Simulation summary

r²SCAN+rVV10 run on Na(NO₃)₂(O₂) (space group P1̄) finished: conduction-band effective mass = 15.00 m_0
r2SCAN run on CrMnRuSi (space group F4̄3m), 99Ru nuclear gamma resonance (NGR) spectrum finished: Ru IS vs. Ru metal = -0.29 mm/s, signed quadrupole coupling constant (QCC) of Ru = 0.00 mm/s
HSE06 run on CaEu₃N₂H₂ (space group Cm) finished: calculated bandgap energy = 0.76 eV
r²SCAN+rVV10 run on Sr₆PS₂Br₃ (space group C2/m) finished: L* = 26, color coordinate a* = -2, CIE b* = -22, CIE 1976 a,b chroma = 22
r2SCAN run on NiPtZn (space group C2/m) finished: DOS at EF with SOC = 0.52 per eV per atom, cohesive energy with SOC = 4.07 eV/atom
HSE06 run on C₂₀H₂₂N₂O₁₀ (space group P1̄) finished: calculated smallest direct gap = 3.23 eV, calculated fundamental gap including spin–orbit effects = 3.15 eV
r2SCAN run on K₂Hg₇ (space group P3̄m1) finished: absorptive part of the interband relative permittivity at 0.5 eV = 49, absorptive part of the interband relative permittivity at 0.75 eV = 25, absorptive part of the interband relative permittivity at 1 eV = 17, absorptive part of the interband relative permittivity at 1.25 eV = 18, absorptive part of the interband relative permittivity at 1.5 eV = 11, absorptive part of the interband relative permittivity at 2 eV = 12
r2SCAN run on Sr₂Ag₁₂Ga₅ (space group R3̄m) finished: bare conduction-electron plasma energy Ep = 4.07 eV, minimum unscreened plasma energy over polarizations = 3.91 eV, lowest volume plasmon energy Ep = 9.21 eV, plasmonic figure of merit −ε′/ε″ at 633 nm = 1.3, percentage of solar radiation absorbed by an opaque slab = 25 %, visible transmittance T_vis at a film thickness of 10 nm = 31 %